Calculated properties

formula; system; theory; remark; shortest Ru–O bond [Å]; max. Ru-O bond distance [Å]; z coordinate relative to the highest non-hydrogen atom of the slab without adsorbate [Å]
HfO2(001) (monoclinic, fluorinated, bridging F: 7.6 nm⁻²); Ru atom (bonded to 4 O) of intact adsorbed RuO4, adsorbate coverage of 0.95 per nm²; r2SCAN+rVV10; "one of several forms of this termination; the surface is metastable, as it has a lower form"; 1.67; 1.71; 2.3